First-principles data

formula	case	theory	remark	mean bond distance of the stretching bonds [Å]
amorphous SiO$_{2}$ with 4.1 × 10¹⁴ F atoms/cm²	band of the symmetric Si-F stretch of F bonded to Si (one mode per cell), 1.5 nm² per periodic cell	rev-vdW-DF2	one small patch, and a learned potential made the glass	1.591
clean Si(001)-2×1	band of the Ge-H stretch of GeH bonded to three Si (one mode per cell) at the reacting site after the step SiH2Cl2(g) → SiHCl2* + H* (at neighbouring atoms of two dimers in one row (bare Ge and bare Ge)), 2.4 nm² cell	rev-vdW-DF2	the product may have lower forms	1.555